First-principles data

| Formula | System | Functional | Remark | Energy above the wurtzite phase [meV per formula unit] |
|---|---|---|---|---|
| rock salt-type Ga<sub>0.75</sub>Sc<sub>0.25</sub>N:La (4.17% of cations) | fully relaxed, single Ga<sub>34</sub>Sc<sub>12</sub>La<sub>2</sub>N<sub>48</sub> SQS | LDA | the same calculation in r2SCAN+rVV10 missed its lab check | 445.7 |
| zinc blende AlN doped with 16.7% Ga on the cation sites | fully relaxed, single Al<sub>40</sub>Ga<sub>8</sub>N<sub>48</sub> SQS | HSE06 on r2SCAN+rVV10 geometries | not checked against measurements | 42.8 |
| zinc blende AlN doped with 41.7% Sc on the cation sites | fully relaxed, single Al<sub>28</sub>Sc<sub>20</sub>N<sub>48</sub> SQS | PBEsol | not checked against measurements | 147.2 |
| zinc blende ZnO doped with 8.33% Cd on the cation sites | fully relaxed, single Zn<sub>44</sub>Cd<sub>4</sub>O<sub>48</sub> SQS | HSE06 on r2SCAN+rVV10 geometries | not checked against measurements | 22.8 |
| layered hexagonal phase of ZnO with a beryllium cation fraction of 8.33%, constrained to stay flat | fully relaxed, single Zn<sub>44</sub>Be<sub>4</sub>O<sub>48</sub> SQS | r2SCAN | not checked against measurements | 146.6 |
| zinc blende AlN co-doped with 25% Ca and 25% Ti on the cation sites | fully relaxed, single Al<sub>24</sub>Ca<sub>12</sub>Ti<sub>12</sub>N<sub>48</sub> SQS | r2SCAN+rVV10 | not checked against measurements | 154.6 |
| zinc blende AlN doped with 16.7% Nd on the cation sites | fully relaxed, single Al<sub>40</sub>Nd<sub>8</sub>N<sub>48</sub> SQS | LDA | not checked against measurements | 62.9 |
| held-flat layered hexagonal Al<sub>0.83</sub>Sc<sub>0.17</sub>N with O on the anion sublattice (12.5% of sites) and compensating vacancies on the cation sublattice (4.17% of sites) | fully relaxed, single Al<sub>38</sub>Sc<sub>8</sub>N<sub>42</sub>O<sub>6</sub> SQS | r2SCAN | not checked against measurements | 135.8 |
| layered hexagonal (held flat) AlN with Ca on 8.33% of the cation sites and V on 4.17% of the cation sites | stress-free, one quasi-random Al42Ca4V2N48 cell | r2SCAN | not checked against measurements | 197.6 |
| rock salt-type Al<sub>0.67</sub>Sc<sub>0.33</sub>N:Y (8.33% of cations) | fully relaxed, single Al<sub>28</sub>Sc<sub>16</sub>Y<sub>4</sub>N<sub>48</sub> SQS | r2SCAN+rVV10 | this method missed its lab check | 126.3 |
| rock salt-type AlN:B (8.33% of cations) | fully relaxed, single Al<sub>44</sub>B<sub>4</sub>N<sub>48</sub> SQS | PBEsol | the same calculation in r2SCAN+rVV10 missed its lab check | 310.9 |
| zinc blende Ga<sub>0.75</sub>Sc<sub>0.25</sub>N doped with 12.5% B on the cation sites | fully relaxed, single Ga<sub>30</sub>Sc<sub>12</sub>B<sub>6</sub>N<sub>48</sub> SQS | PBEsol | not checked against measurements | 33.9 |
| zinc blende AlN with In on 8.33% of the cation sites | stress-free, one quasi-random Al44In4N48 cell | r2SCAN | not checked against measurements | 26.9 |
| zincblende Al<sub>0.75</sub>Sc<sub>0.25</sub>N with 8.33% of the cations replaced by Hf and 8.33% of the anions by C | fully relaxed, single Al<sub>32</sub>Sc<sub>12</sub>Hf<sub>4</sub>C<sub>4</sub>N<sub>44</sub> SQS | PBEsol | not checked against measurements | 128.4 |
| rock salt GaN with Zn on 2.08% of the cation sites and O on 2.08% of the anion sites | stress-free, one quasi-random Ga47ZnN47O cell | r2SCAN+rVV10 | this method missed its lab check | 869.7 |
| zinc blende Ga0.75Sc0.25N with O on 12.5% of the anion sites and compensating vacancies on 4.17% of the cation sites | stress-free, one quasi-random Ga34Sc12N42O6 cell | r2SCAN+rVV10 | not checked against measurements | 52.6 |